{"compound": "one additional Rh atom in an sp²-bonded amorphous BN network", "system": "charge state q = 0, arithmetic mean over cells", "method": "r²SCAN", "remark": "the glass is a bond-switching model; the guest binds to a flaw of the glass in some cells", "Q_Bader(Rh) at the initial minimum of the migration path [e]": 0.21, "total magnetization at the starting point of the migration path [μ_B]": 1, "shortest interatomic distance to Rh in the initial state of migration [Å]": 1.99, "lattice strain energy of the amorphous network before the migration jump [eV]": -0.58}
{"compound": "TiN (titanium nitride)", "space_group": "Fm-3m", "system": "Rh incorporated on the N sublattice (Rh_N)", "method": "r²SCAN", "partial charge on rhodium from Bader analysis [e]": -1.27, "local magnetic moment on Rh [μ_B]": 0, "defect relaxation volume [Å3]": 13.6, "minimum Rh-Ti distance [Å]": 2.32}
{"compound": "an extra Rh atom in amorphous GeS2", "system": "charge -1, mean over cells' lowest sites", "method": "r²SCAN", "remark": "a learned potential made the glass; the guest binds to a flaw of the glass in some cells", "atoms-in-molecules (AIM) charge on Rh [e]": 0.09, "total magnetisation [μ_B]": 0.0}
{"compound": "HfN (hafnium nitride)", "space_group": "Fm-3m", "system": "vacancy-assisted Rh migration, substitutional on the N site, paired with V_N", "method": "r²SCAN", "Bader atomic charge of rhodium in the transition-state configuration [e]": -1.63, "m_Rh at the TS [μ_B]": 0, "relaxation volume at the saddle point [Å3]": 21.5, "minimum Rh-N distance at the transition state [Å]": 2.07, "minimum Rh-Hf distance at the transition state [Å]": 2.41}